| compound | symmetry | method | bulk modulus [GPa] |
|---|---|---|---|
| Hf2Zr2Co4ZnCd | C2, no. 5 | PET-OMat-S (machine-learned potential) | 138 |